Calculated properties

## C5H6S4 [C2/c]
r2SCAN+rVV10 results
mean Bader charge (C): -0.19 e
mean Bader charge (H): 0.06 e
mean Bader charge (S): 0.15 e

## ScNi5 [P6/mmm]
r2SCAN results
plasma frequency: 4.56 eV
rms Fermi velocity: 3.71 ×10⁵ m/s
resistivity times mean free path: 9.91 ×10⁻¹⁶ Ω m²
lowest plasma frequency: 4.30 eV
highest plasma frequency: 5.03 eV
resistivity times mean free path along best axis: 7.87 ×10⁻¹⁶ Ω m²

## La3Sb [Pm-3m]
r2SCAN+rVV10 results
states at the Fermi level per eV per atom of its element (La 5d): 1.17
states at the Fermi level per eV per atom of its element (La 4f): 0.14
states at the Fermi level per eV per atom of its element (Sb 5s): 0.009
states at the Fermi level per eV per atom of its element (Sb 5p): 0.16

## PdAg2 [C2/m]
r2SCAN results
interband ε2 (0.5 eV): 26
interband ε2 (0.75 eV): 15
interband ε2 (1 eV): 13
interband ε2 (1.25 eV): 14
interband ε2 (1.5 eV): 15
interband ε2 (2 eV): 14